Simulation summary

| Crystal | Symmetry | Case | Functional | Remark | Result |
|---|---|---|---|---|---|
| PRhSe | P213 | - | AM05 | - | median energy of optical transitions 3.081 eV |
| BeCdMg4S3Te3 | Cm | - | r2SCAN | - | median energy of optical transitions 6.042 eV; mixing energy relative to Cd5BeS3Te3 and Mg5BeS3Te3 in the Cm structure 12.37 meV/atom |
| CsKS | Pnma | - | TASK | - | median energy of optical transitions 8.967 eV |
| BiOS2Sb | Cmc21 | - | GW (G₀W₀@r2SCAN) | - | median energy of optical transitions 4.547 eV |
| chalcopyrite cadmium germanium diarsenide | I-42d | - | TPSSh | - | median energy of optical transitions 3.499 eV |
| rock-salt lead monoselenide | - | - | EV93 | - | median energy of optical transitions 2.905 eV |
| CdCs2O4Ti | I-4 | - | HSE06 | - | median energy of optical transitions 10.00 eV |
| ytterbium oxysulfide | P-3m1 | - | M11 | - | median energy of optical transitions 13.69 eV |
| Cd4S3Se | Cm | - | GW (G₀W₀@HSE06) | - | median energy of optical transitions 6.851 eV |
| In2AlPAs2 | Pm | - | rev-vdW-DF2 | - | median energy of optical transitions 3.744 eV |
| BrCl5Cs2Ni | I4mm | I_Cl defect (site 1 of 2), 20% I | PBEsol | doubtful: two programs disagree under PBEsol | median energy of optical transitions 2.466 eV |
| Al3Ga3N5P | P1 | - | B1WC | - | median energy of optical transitions 7.979 eV |
| AsCdO5Sb | P-1 | - | HSE06 | - | median energy of optical transitions 8.843 eV |
| Cl6In2LaTl | R3 | - | PBEsol | - | median energy of optical transitions 6.052 eV |
| FeIn6Os | Pmn21 | - | HSE06 | - | median energy of optical transitions 3.432 eV |
| Bi2CaLi4 | C2/m | - | PBEsol | - | median energy of optical transitions 2.876 eV |
| zinc diphosphide | Pna21 | - | B1WC | - | median energy of optical transitions 5.527 eV |
| GaGeS3 | P-31m | - | rev-vdW-DF2 | - | median energy of optical transitions 4.583 eV |
| C2N4Si | Pn-3m | - | r2SCAN | - | median energy of optical transitions 6.736 eV |
| Se2O | C2 | - | r2SCAN+rVV10 | - | median energy of optical transitions 4.086 eV |
| Bi3O4S8Sb5 | Imm2 | - | r2SCAN+D3(BJ) | - | median energy of optical transitions 2.121 eV; mixing energy relative to Bi2OS2 and Sb2OS2 in the P4/nmm structure -13.63 meV/atom |
| Li8ZnCdN4 | P2/m | - | HSE06 | - | median energy of optical transitions 5.447 eV |
| iridium diphosphide | P21/c | - | GW (G₀W₀@r2SCAN) | - | median energy of optical transitions 5.120 eV |
| zirconium(IV) molybdate | C2/c | - | HSE06 | - | median energy of optical transitions 8.223 eV |
| Cu4InGaAl2S8 | Amm2 | - | revM06 | - | median energy of optical transitions 9.084 eV |
| ordered CdSe0.125Te0.875 | Pmm2 | - | M08-SO | - | median energy of optical transitions 6.297 eV |
| Mg4Te3Se | Pm-3m | - | PBEsol | - | median energy of optical transitions 4.419 eV; mixing energy relative to MgSe and MgTe in the Fm-3m structure 37.52 meV/atom |
| AgCuHgSe2SiTe2 | Aem2 | - | HSE06 | - | median energy of optical transitions 4.445 eV |
| lithium gallium disulfide | I-42d | - | mBJ | - | median energy of optical transitions 7.911 eV |
| O6ScY3 | R-3 | - | r2SCAN | - | median energy of optical transitions 9.242 eV |
| AgLa3O6 | P2/m | - | SCAN+rVV10 | - | median energy of optical transitions 6.938 eV |
| HfS3Se3TiZr | R3 | - | HSE06+D3 | - | median energy of optical transitions 4.033 eV; mixing energy relative to Zr2TiS3Se3 and Hf2TiS3Se3 in the R3 structure 0.278 meV/atom |